| formula | space group | case | functional | mean atomic volume [Å³/atom] |
|---|---|---|---|---|
| Cd2Zn3S2Se3 | Imm2 | +0.5% biaxial strain in the (001) plane | DFT (LDA) | 22.7 |